First-principles data

LAK on r²SCAN geometries run on GaAlAs2 (P-4m2) with Cd on 12.5% of the Ga sites (1.4×10²¹ cm⁻³), ordered alloy, periodic array of neutral dopants, at the undoped r2SCAN lattice, no spin-orbit coupling (remark: not checked against measurements) finished: calculated undoped host band gap = 1.808 eV
RPBE//rev-vdW-DF2 run on reaction H2* → 2 H* on Si-terminated IrSi(011) (axes b < a < c) precovered with 15.3 Si per nm², surface cell area 1.57 nm² (remark: the layer is metastable; the clean surface was searched harder than the layer; the clean surface's value is doubtful) finished: difference in gas-referenced transition-state energy between the covered and clean surfaces (covered − clean) = 0.14 eV
transition-state theory on r²SCAN+rVV10 run on α-cristobalite SiO2(101) with a single-silanol surface concentration of 4.9 × 10¹⁴ cm⁻², reaction O-SiHCl2* + H2O2 → O-SiHCl(OOH)* + HCl (co-reactant's ligand exchange; following O-H* + SiHCl3 → O-SiHCl2* + HCl; the grafted Si is bonded to one O of the surface), 1.63 nm² supercell (remark: this method missed its lab check on barriers; a higher saddle may lie on the way) finished: log10(k/s⁻¹) from the adsorbed state at 300 °C = 7.0, log10(k/s⁻¹) from the adsorbed state at 400 °C = 7.5
r²SCAN run on amorphous Ga-Zn oxide (Ga:Zn = 5:1), O atom (bonded to 3 Ga; 3.61 Å from the defect) at interstitial H (charge -1; as a hydroxyl; nearest metals Ga at 2.4 Å, Ga at 2.5 Å, Ga at 2.5 Å, Ga at 2.7 Å and Ga at 2.9 Å) (remark: such values missed their lab check; a learned potential made the glass; metals trap two of the electrons; includes a lasting rearrangement of the glass) finished: ¹⁷O quadrupolar coupling constant C_Q = 5.15 MHz, quadrupole asymmetry parameter η = 0.49
HSE06-D3(BJ)//r²SCAN+rVV10 with a ωB97M-V cluster correction run on Ge(100)-2×1 with the dangling bond of every dimer atom saturated by one Br, etch step (*Ge)GeBr3 + HBr(g) → *GeH + GeBr4(g) (HBr breaking the last Ge-Ge back bond; once the site has reacted with 2 HBr), 1.28 nm² surface cell (remark: not checked against measurements; includes the strain of a crowded layer; may include the relief of strain in an etched pit) finished: relative energy of the separated products (separated reactants = 0) = -0.73 eV, ΔE (separated reactants → adsorbed products) = -1.31 eV, E_des of the gaseous product = 0.58 eV
r²SCAN+rVV10//rev-vdW-DF2 run on Mo(CH2CHCH2)Cp(CO)2 adsorbed on Mo(321) precovered with 10.8 O per nm², 1.67 nm² cell (remark: the same calculation in rev-vdW-DF2 missed its lab check on clean surfaces; an adsorbed state may be short-lived; it may split as it lands; an adsorbate's ring lies on the surface, and has nearly left its metal; it binds differently on the clean surface) finished: ΔE_ads relative to the clean surface (positive = weaker adsorption) = 5.32 eV
r²SCAN+rVV10 run on N2/monoclinic HfO2(001) adsorption system, bare surface, molecularly adsorbed at 0.95 per nm² (remark: the surface is metastable, as it has a lower form) finished: deformation energy of the substrate = 0.04 eV, E(adsorbate in adsorbed geometry) − E(relaxed free adsorbate) = 0.00 eV, interaction energy between the deformed adsorbate and the deformed surface = -0.47 eV, non-local dispersion part of the adsorption energy = -0.14 eV, change in vibrational zero-point energy (ZPE) due to adsorption = 0.04 eV, highest-frequency harmonic mode of the adsorbate = 2421 cm-1
HSE06 run on ZnO (zinc oxide), phosphorus dopant on an oxygen site, net magnetization 0 μB (q = +7), 1 μB (q = +6) (remark: it has rearranged away from the named sites; the same atoms are lower as another defect; an unsure charge correction; such values missed their lab check) finished: lattice relaxation energy in charge state +7, starting from the relaxed structure of charge state +6 = 1.31 eV
r²SCAN+rVV10//rev-vdW-DF2 run on reaction Ir(cod)(Cp)* → Ir(cod)* + (Cp)* on Ir(111) precovered with 5.6 NH per nm², 1.61 nm² cell, cod: 1,5-cyclooctadiene (remark: the same calculation in rev-vdW-DF2 missed its lab check on clean surfaces' barriers; the layer has a lower arrangement that the search missed; the search may have missed a lower arrangement of the layer; the saddle is mainly another motion than the bond's breaking; it binds differently on the clean surface; the clean surface's value is doubtful) finished: difference in gas-referenced transition-state energy between the covered and clean surfaces (covered − clean) = 0.84 eV
HSE06 on r²SCAN geometries run on amorphous In-Zn oxide (In:Zn = 5:1), Zn atom (bonded to 3 O; to 4 O without the defect; 1.71 Å from the defect) at an O vacancy (charge 0; the missing O was bonded to 2 In and 1 Zn; nearest metals Zn at 1.7 Å, In at 2.1 Å, In at 2.5 Å, Zn at 2.7 Å and In at 3.0 Å) (remark: such values missed their lab check; a learned potential made the glass; it may ionize in a larger cell; the sign means little, as η is near 1) finished: ⁶⁷Zn quadrupolar coupling constant C_Q = -9.5 MHz
HSE06 run on GaN (gallium nitride), pair made of an interstitial fluorine atom and a lithium dopant on a gallium site, charge -2, spin 1/2, about Cs symmetry, nucleus: Ga with 4 N at 1.88 to 1.97 Å, 1.88 Å from the atom with the most spin (remark: the isotropic part lacks core polarization) finished: principal value of A(⁶⁹Ga) closest to zero = -96.2 MHz, intermediate-magnitude principal value of the ⁶⁹Ga hyperfine tensor = -103 MHz, largest-magnitude principal value of the ⁶⁹Ga hyperfine tensor = -103 MHz
r²SCAN+rVV10 run on amorphous-phase As2Se3, one CO2 molecule, at the bottleneck of one simulation cell, centered 1.62 Å from the nearest atom of the unperturbed glass, shortest guest–host contact O···Se 3.04 Å (remark: a learned potential made the glass) finished: jump length across the barrier = 4.1 Å, largest net host-atom displacement for the hop across the barrier = 0.7 Å, single-hop migration barrier from the shallower site (coarser settings) = 0.15 eV, diffusion barrier of that individual hop from its more stable site, with coarser settings = 0.36 eV
RPBE on r²SCAN geometries run on NiSi (Pnma), Nb on Ni's site, rich limits set by the pure elements or spontaneous vacancies, ignoring other compounds (remark: not checked against measurements) finished: defect formation energy of dissolved Nb, Ni-rich chemical potentials, bulk Nb reference = 1.65 eV, defect formation energy of dissolved Nb, Si-rich chemical potentials, bulk Nb reference = 0.73 eV
PBEsol ΔSCF on r²SCAN+rVV10 geometries run on clean (0001)-oriented α-Al2O3 surface, W atom (bonded to O and 4 Cl, and to O of the surface) of intact adsorbed WOCl4, adsorption density 0.73 nm⁻² (remark: not checked against measurements; partly dissociated, with a bond stretched by over 18%; at best metastable, as a reacted form is lower; a bond of the surface opens; less sure, as electrons probably drifted into a level that the hole pulls down; less sure for a transition metal in a compound) finished: W 4f7/2 core-level binding energy shift ΔE_B referenced to W coordinated by O and 4 Cl in the free WOCl4 molecule = -1.67 eV
r²SCAN run on interstitial C near the interface of SiO2 on 4H-SiC(1-100), 5.7 Å into the amorphous SiO2 from interface 1, bonded to 1 O + 1 Si at charge +2, bonded to 1 O + 2 Si at charge -2 (remark: one site in one model; includes a wider rearrangement of the stack; its depth differs with its charge; the same calculation in HSE06 missed its lab check) finished: U_eff = E(q+1) + E(q−1) − 2E(q) at q = +1 = 0.20 eV
r²SCAN run on bixbyite In2O3 (Ia-3), Na on In's site, on the In site with 6 O neighbours at a mean 2.18 Å, net spin 1 μB at charge -1 and 0 μB at charge -2 (remark: one charge is never the lowest (negative U); the host also self-traps holes; from an extrapolated curve; such barriers missed their lab check, and real ones can be far lower) finished: classical thermal barrier for hole capture from the 1D configuration-coordinate model, starting charge state -2 = 0.07 eV, non-radiative hole-capture barrier by Marcus theory, starting from charge state -2 = 0.05 eV
HSE06-D3(BJ)//r²SCAN+rVV10 run on Si0.5Ge0.5(100)-(2×1), with one H on each dimer atom, etch step (*Ge)2(*GeH)SiH + HCl(g) → (*Ge)(*GeH)SiHCl + *GeH (HCl breaking the Si-Ge back bond), at the Si that starts bonded to H at 1.49, Ge at 2.38, Ge at 2.39 and Ge at 2.45 Å, whose 2.38 Å bond breaks, 1.22 nm² cell (remark: r2SCAN+rVV10 missed its lab check on barriers; a lower path may exist; one random arrangement of the alloy) finished: activation energy from the adsorbed state = 1.48 eV, transition state energy E_TS referenced to the free reactants = 1.24 eV, ΔE‡_rev = 1.25 eV, overall barrier height (largest energy of any state relative to any preceding state) = 1.48 eV
rev-vdW-DF2 run on the reaction CCCHC(CF)O* → CCCHC(C)O* + F* on Al/Cu-terminated θ-CuAl2(101) (remark: this method missed its lab check; the surface itself rearranges) finished: forward activation barrier from the adsorbed reactant = 0.69 eV
r²SCAN with a full core hole run on non-crystalline In–Ga–Zn oxide with [In]:[Ga]:[Zn] = 2:2:1, O atom (neighbours Ga at 1.95 Å (which has 5 O), Zn at 2.09 Å (5 O), In at 2.11 Å (5 O), In at 2.15 Å (6 O)), defect-free, melt-quenched sample 6, broadened by 1 eV, energy scale aligned to the experimental peak of ZnO (remark: not checked against measurements; a learned potential made the glass) finished: σ_peak (O K-edge absorption, 1st of 2 peaks) = 1.08 Mb, σ_peak (O K-edge, 2nd of 2 peaks) = 0.96 Mb
LAK + Landauer transport run on O at the Σ3 (112)[1-10] CTB in BCC W, interstitial solute, areal density 1.36 nm⁻² (remark: the same calculation in r2SCAN missed its lab check on pure metals' clean boundaries; the functionals differ widely on the added resistance; may not be converged) finished: excess specific resistance relative to the clean boundary = 0.14 fΩ m², resistance–area product (RA) = 1.25 fΩ m², average probability of electron reflection = 47.7 %, conductance per area from the Landauer formula = 0.3822 ×10¹⁵ S/m²
HSE06 on r²SCAN geometries run on heavily doped BAs (F-43m) with 1.56% substitution of B by Zn ([Zn] = 5.7×10²⁰ cm⁻³), neutral dopants arranged periodically, fixed undoped r2SCAN cell, without spin-orbit interaction (remark: not checked against measurements) finished: v_doped/v_undoped (band velocity at the Fermi surface, supercell folding corrected) = 0.90, band-unfolding weight on the Fermi surface = 73 %, proportion of the band's wavefunction weight on Zn sites at E = E_F = 5.5 %, projected weight of the undoped band on the atom to be replaced, at the Fermi surface = 0.7 %
HSE06 run on 4H-silicon carbide, pair made of an interstitial nitrogen atom and a sulfur dopant on a carbon site, lowest-energy structure taken separately for each charge (remark: not checked against measurements) finished: algebraically smallest eigenvalue of P_ij, the elastic dipole tensor, in the +1 charge state with E_F at the valence-band edge (positive if the crystal expands) = 9.4 eV, intermediate principal double-force moment of the defect (elastic dipole, positive = expansive), charge +1, Fermi level at the top of the valence band = 23.1 eV, maximum principal elastic dipole, charge +1, E_F − E_VBM = 0 (positive for expansion) = 50.6 eV
PBE0-D3(BJ)/SMD//B3LYP-D4 run on the aqueous cleavage of the Ta-O bond of TaO(OH)2-OTaO(OH)2 (a cluster model of Ta2O5) by H3PO4, 2 further explicit waters, etchant at 1 mol/L, a path on which the metal first binds the new group (remark: this method missed its lab check; includes the metal's uptake of water; the metal may hold too few waters; forms with a further bridge, which can be much lower, were left out) finished: Gibbs free energy of the product complex relative to the separated reactants at 25 °C = -52.5 kJ mol⁻¹
HSE06 run on antimonselite (antimony selenide), cadmium dopant on an antimony site, at the 4c position, 6 × Se at ⟨d⟩ = 2.95 Å finished: d_min(Cd–Se), q = +1 = 2.66 Å, off-center displacement of Cd (charge state +1) = 0.80 Å, d_min(Cd–Se), q = -1 = 2.67 Å, off-center displacement of Cd (charge state -1) = 0.62 Å